First-principles data

crystal; space group; theory; volume [Å³/atom]
AlLiSi2O3N2; P63/mmc; r²SCAN; 9.5